Crystal & Case & Functional & Remark & DFT reaction energy of passivation against F₂ molecules, EF at mid-gap in amorphous InGaZnO₄ (negative values exothermic) [eV] & Energy of the passivation reaction with 2 HF that releases H₂ (negative = exothermic), EF at midgap of amorphous InGaZnO₄ [eV] \\
\hline
model 2 of an O vacancy with added 2 F near the a-SiO₂/a-InGaZnO₄ interface & 0.5 Å into the amorphous SiO2 from interface 2 & HSE06 & one site in one model; includes a wider rearrangement of the stack; not checked against measurements & -5.91 & -0.10 \\